Calculated properties

Task: estimate the rev-vdW-DF2//r2SCAN+rVV10 result for the reaction [C2H3O2]* + WF6 → F* + [C2H3O2]WF5* at a full inhibitor layer of acetic acid (bound by AcOH → C2H3O2* + ½ H2; 7.4 per nm²), less one molecule per cell, on pristine W(110) (1.48 nm² cell) (remark: not checked against measurements).
Answer: ΔE_r for forming the adsorbed products from the non-interacting reactants 0.26 eV

Task: estimate the optB88-vdW//r2SCAN+rVV10 result for the reaction O-H* + HfCl4 → O-HfCl3* + HCl at a full inhibitor layer of isopropanol (bound by iPrOH + OH* → C3H7O* + H2O; 5.0 per nm²) on amorphous HfO2 surface with an OH density of 6.7 nm⁻² (1.19 nm² cell) (remark: not checked against measurements; from a constrained structure, not a true saddle; one patch of a glass that a learned potential made).
Answer: energy of the transition state with respect to the separated reactants 1.81 eV, activation energy E_a referenced to the adsorbed state 2.42 eV and shift of the transition-state energy by the inhibitor, inhibited less uninhibited surface, each at its best site 3.30 eV

Q: What does transition-state theory on optB88-vdW//r2SCAN+rVV10 give for the reaction [C6H6N]* + ZrCl4 → Cl* + [C6H6N]ZrCl3 at a full inhibitor layer of aniline (bound by aniline → C6H6N* + ½ H2; 4.5 per nm²) on TiN(100) (clean surface) (1.78 nm² cell, gas at 10 Pa) (remark: not checked against measurements; from a constrained structure, not a true saddle; in the adsorbed product the ligand only bridges to the surface; the constraint may raise the top; with estimated vibrations)?
A: The log10 of the net rate per site in s⁻¹ at 150 °C, ignoring competing reactions is -15.9, the log10 of the net rate per site in s⁻¹ at 250 °C, ignoring competing reactions is -13.1 and the log10 of the net rate per site in s⁻¹ at 350 °C, ignoring competing reactions is -11.2.

Task: estimate the transition-state theory on HSE06-D3(BJ)//r2SCAN+rVV10 result for the reaction O-H* + HfCl4 → O-HfCl3* + HCl at a full inhibitor layer of butylphosphonic acid (bound by BuPO3H2 + OH* → PC4H10O3* + H2O; 1.4 per nm²), less one molecule per cell, on amorphous WO3 slab with a surface OH density of 4.1 per nm², modeling the native oxide on tungsten (1.46 nm² cell, gas at 10 Pa) (remark: not checked against measurements; one patch of a glass that a learned potential made; with estimated vibrations).
Answer: log10 of the surface reaction rate constant relative to the adsorbed state, k in s⁻¹, T = 250 °C 6.5